{"formula": "Na3BrI2(1 1 0) slab", "sg": "No. 139", "case": "12.6-Å-thick slab", "xc": "HSE06", "electron affinity [eV]": 1.92}